Computed values

Mg4ZnCdSe6 (C2/m) by DFT (PBEsol) (remark: doubtful) => mean electronic relative permittivity 8.228, long-wavelength refractive index (mean over directions) 2.868
ordered Mg0.25Zn0.75Cl2 (#5) by DFT (PBEsol) => mean electronic relative permittivity 2.809, long-wavelength refractive index (mean over directions) 1.676